{"compound": "isolated system of one neutral niobium atom and one neutral cesium atom", "system": "lowest-lying state found, unrestricted orbitals", "method": "scalar-relativistic CCSD(T)", "remark": "less sure, as one determinant describes the pair poorly; unlike r2SCAN's", "number of spin-up minus spin-down electrons with the atoms 2.2 Å apart": 4, "number of spin-up minus spin-down electrons with the atoms 2.4 Å apart": 4, "number of spin-up minus spin-down electrons with the atoms 2.8 Å apart": 4}
{"compound": "isolated system of one neutral manganese atom and one neutral arsenic atom", "system": "lowest-lying state found, unrestricted orbitals", "method": "scalar-relativistic LDA", "remark": "unlike r2SCAN's", "number of spin-up minus spin-down electrons with the atoms 1 Å apart": 0.00, "number of spin-up minus spin-down electrons with the atoms 1.4 Å apart": 2, "number of spin-up minus spin-down electrons with the atoms 1.5 Å apart": 2, "number of spin-up minus spin-down electrons with the atoms 1.6 Å apart": 2, "number of spin-up minus spin-down electrons with the atoms 1.8 Å apart": 2}
{"compound": "an isolated pair of neutral V and Sr atoms", "system": "lowest electronic state found, spin-unrestricted", "method": "scalar-relativistic LDA", "remark": "unlike r2SCAN's", "number of spin-up minus spin-down electrons with the atoms 0.5 Å apart": 1, "number of spin-up minus spin-down electrons with the atoms 1.6 Å apart": 3}
{"compound": "isolated system of one neutral argon atom and one neutral platinum atom", "system": "lowest-lying state found, unrestricted orbitals", "method": "scalar-relativistic r2SCAN", "number of spin-up minus spin-down electrons with the atoms 0.7 Å apart": 0.00, "number of spin-up minus spin-down electrons with the atoms 0.8 Å apart": 0.00, "number of spin-up minus spin-down electrons with the atoms 0.9 Å apart": 0.00, "number of spin-up minus spin-down electrons with the atoms 1 Å apart": 0.00, "number of spin-up minus spin-down electrons with the atoms 1.1 Å apart": 0.00, "number of spin-up minus spin-down electrons with the atoms 1.2 Å apart": 0.00}
{"compound": "isolated system of one neutral tellurium atom and one neutral osmium atom", "system": "lowest-lying state found, unrestricted orbitals", "method": "scalar-relativistic LDA", "remark": "unlike r2SCAN's", "number of spin-up minus spin-down electrons with the atoms 0.6 Å apart": 2, "number of spin-up minus spin-down electrons with the atoms 1.8 Å apart": 0.00}
{"compound": "isolated system of one neutral magnesium atom and one neutral germanium atom", "system": "lowest-lying state found, unrestricted orbitals", "method": "scalar-relativistic r2SCAN", "number of spin-up minus spin-down electrons with the atoms 1.8 Å apart": 2, "number of spin-up minus spin-down electrons with the atoms 2 Å apart": 2, "number of spin-up minus spin-down electrons with the atoms 2.2 Å apart": 2, "number of spin-up minus spin-down electrons with the atoms 2.4 Å apart": 2}
{"compound": "isolated system of one neutral magnesium atom and one neutral antimony atom", "system": "lowest-lying state found, unrestricted orbitals", "method": "scalar-relativistic r2SCAN", "number of spin-up minus spin-down electrons with the atoms 2 Å apart": 1, "number of spin-up minus spin-down electrons with the atoms 2.2 Å apart": 1, "number of spin-up minus spin-down electrons with the atoms 2.4 Å apart": 1, "number of spin-up minus spin-down electrons with the atoms 2.6 Å apart": 3}
{"compound": "isolated system of one neutral scandium atom and one neutral zirconium atom", "system": "lowest-lying state found, unrestricted orbitals", "method": "scalar-relativistic PBE0", "remark": "unlike r2SCAN's", "number of spin-up minus spin-down electrons with the atoms 2.2 Å apart": 1}
{"compound": "isolated system of one neutral strontium atom and one neutral niobium atom", "system": "lowest-lying state found, unrestricted orbitals", "method": "scalar-relativistic r2SCAN", "number of spin-up minus spin-down electrons with the atoms 1.3 Å apart": 3, "number of spin-up minus spin-down electrons with the atoms 1.4 Å apart": 3, "number of spin-up minus spin-down electrons with the atoms 1.5 Å apart": 3, "number of spin-up minus spin-down electrons with the atoms 1.6 Å apart": 3, "number of spin-up minus spin-down electrons with the atoms 1.8 Å apart": 3, "number of spin-up minus spin-down electrons with the atoms 2 Å apart": 5}
{"compound": "an isolated pair of neutral Ar and Cd atoms", "system": "lowest electronic state found, spin-unrestricted", "method": "scalar-relativistic MP2", "remark": "the basis may hold a barely bound electron too tightly; unlike r2SCAN's", "number of spin-up minus spin-down electrons with the atoms 0.45 Å apart": 2}
{"compound": "isolated system of one neutral silicon atom and one neutral germanium atom", "system": "lowest-lying state found, unrestricted orbitals", "method": "scalar-relativistic ωB97M-V", "remark": "unlike r2SCAN's", "number of spin-up minus spin-down electrons with the atoms 0.4 Å apart": 0.00}
{"compound": "isolated system of one neutral phosphorus atom and one neutral cobalt atom", "system": "lowest-lying state found, unrestricted orbitals", "method": "scalar-relativistic ωB97M-V", "remark": "unlike r2SCAN's", "number of spin-up minus spin-down electrons with the atoms 1.2 Å apart": 0.00, "number of spin-up minus spin-down electrons with the atoms 1.8 Å apart": 2, "number of spin-up minus spin-down electrons with the atoms 2 Å apart": 2}
{"compound": "isolated system of one neutral lanthanum atom and one neutral mercury atom", "system": "lowest-lying state found, unrestricted orbitals", "method": "scalar-relativistic LDA", "remark": "unlike r2SCAN's", "number of spin-up minus spin-down electrons with the atoms 1 Å apart": 3}
{"compound": "an isolated pair of neutral Sr and Os atoms", "system": "lowest electronic state found, spin-unrestricted", "method": "scalar-relativistic r2SCAN", "number of spin-up minus spin-down electrons with the atoms 0.8 Å apart": 0.00, "number of spin-up minus spin-down electrons with the atoms 0.9 Å apart": 0.00, "number of spin-up minus spin-down electrons with the atoms 1 Å apart": 0.00, "number of spin-up minus spin-down electrons with the atoms 1.1 Å apart": 0.00, "number of spin-up minus spin-down electrons with the atoms 1.2 Å apart": 0.00, "number of spin-up minus spin-down electrons with the atoms 1.3 Å apart": 0.00}
{"compound": "isolated system of one neutral beryllium atom and one neutral oxygen atom", "system": "lowest-lying state found, unrestricted orbitals", "method": "scalar-relativistic r2SCAN", "number of spin-up minus spin-down electrons with the atoms 0.05 Å apart": 0.00, "number of spin-up minus spin-down electrons with the atoms 0.2 Å apart": 0.00, "number of spin-up minus spin-down electrons with the atoms 0.25 Å apart": 0.00, "number of spin-up minus spin-down electrons with the atoms 0.3 Å apart": 0.00, "number of spin-up minus spin-down electrons with the atoms 0.35 Å apart": 0.00, "number of spin-up minus spin-down electrons with the atoms 0.4 Å apart": 0.00}
{"compound": "an isolated pair of neutral Cr and Hg atoms", "system": "lowest electronic state found, spin-unrestricted", "method": "scalar-relativistic r2SCAN", "number of spin-up minus spin-down electrons with the atoms 1.3 Å apart": 6, "number of spin-up minus spin-down electrons with the atoms 1.4 Å apart": 6, "number of spin-up minus spin-down electrons with the atoms 1.5 Å apart": 6, "number of spin-up minus spin-down electrons with the atoms 1.6 Å apart": 6, "number of spin-up minus spin-down electrons with the atoms 1.8 Å apart": 6, "number of spin-up minus spin-down electrons with the atoms 2 Å apart": 6}